{"formula": "Na2CuAuF8", "sg": "P-1", "xc": "r²SCAN", "nearest-neighbour bond length d(Cu–F) [Å]": 1.76, "nearest-neighbour bond length d(Au–F) [Å]": 1.93, "nearest-neighbour bond length d(Na–F) [Å]": 2.27}
{"formula": "intermetallic CaPd₃In₆", "sg": "No. 11", "xc": "r²SCAN", "Ca 3d projected DOS at the Fermi level (states/eV per Ca atom)": 0.31, "Pd 4d projected DOS at the Fermi level (states/eV per Pd atom)": 0.16, "In 5s projected DOS at the Fermi level (states/eV per In atom)": 0.077, "In 5p projected DOS at the Fermi level (states/eV per In atom)": 0.34}
{"formula": "indium iridium oxide (InIr₂O₆)", "sg": "No. 11", "xc": "r²SCAN", "K_0 [GPa]": 196}
{"formula": "intermetallic Pd₂Pt₃Al₃", "sg": "No. 71", "xc": "r²SCAN", "ε′(633 nm)": -8.9, "imaginary part of the dielectric constant at a wavelength of 633 nm": 18}
{"formula": "C₁₀H₁₀CdCl₂N₂S₂", "sg": "No. 15", "xc": "r2SCAN+rVV10", "hole band mass in a direction inclined at 8° to [001] [m_e]": 2.8, "m* of holes at 8° from the normal to (100) [m_e]": 6.3}
{"formula": "Ba₂Pd₆GeTe", "sg": "No. 12", "xc": "r²SCAN", "nearest-neighbour bond length d(Pd–Ge) [Å]": 2.46, "nearest-neighbour bond length d(Pd–Te) [Å]": 2.68, "nearest-neighbour bond length d(Ba–Pd) [Å]": 3.22}
{"formula": "Na3MnH8", "sg": "I-42m", "xc": "r²SCAN", "hole effective mass in the ab plane [m_e]": 5.1}
{"formula": "C₈H₇F₃O", "sg": "No. 19", "xc": "r2SCAN+rVV10", "number of 2p electrons per fluorine atom in filled states": 5.2, "VBM-referenced center of mass of the occupied F 2p partial DOS [eV]": -5.99}
{"formula": "intermetallic NbGa₂Al", "sg": "No. 139", "xc": "r²SCAN", "number of 3p electrons per aluminum atom in filled states": 1.8, "occupied Al 3p band center relative to the Fermi level [eV]": -4.73}
{"formula": "NiMnO₂(OH)", "sg": "No. 36", "xc": "r2SCAN+U", "volume per atom [Å³ per atom]": 9.2}
{"formula": "barium yttrium fluoride (BaY₂F₈)", "sg": "No. 123", "xc": "r²SCAN", "energy offset between the first and second valence bands [eV]": 0.20}
{"formula": "intermetallic MnPd₆Bi", "sg": "No. 123", "xc": "r²SCAN", "Mn-site μ_spin magnitude (incl. SOC) [μ_B]": 4.24, "Pd-site μ_spin magnitude (incl. SOC) [μ_B]": 0.11, "total m_s (with SOC) [μB per formula unit]": 4.94}